Ga2YB3As6 (P3m1) by rev-vdW-DF2 -> volume 17.7 Å³ per atom